DFT results

Crystal, Space group, Method, Remark, E_f [eV atom⁻¹], measured
dihafnium silicide (Hf2Si), I4/mcm, SCAN, doubtful: it includes the strain energy of another functional's geometry, -0.7, formation enthalpy = -190 kJ/mol (298 K)
HgGa4As4Se, R3m, mBEEF, doubtful: it includes the strain energy of another functional's geometry, -0.4, -
Hf3V2O10, R-3m, r²SCAN, -, -3.2, -
Y3Cd2Al7, R-3m, PET-MAD-S 1.6 (machine-learned potential), -, -0.4, -